Simulation summary

[HSE06 (partly with r2SCAN force constants) + T-matrix and Boltzmann transport] 4H-SiC [P63mc], Be on C's site, 4H polytype, quasi-cubic (k) C site, charge +4, Be relaxed off the site, like an interstitial beside a vacancy, no free-carrier scattering, 1e20 defects/cm³ (remark: the same calculation in r2SCAN missed its lab check on dopants that give free carriers; the defect's scattering is probably a little low; from a small supercell, whose images affect the defect strongly): in-plane (⊥ c) lattice thermal conductivity at 300 K = 206 W/(m K), lattice contribution to the thermal conductivity in the c direction at 300 K = 183 W/(m K)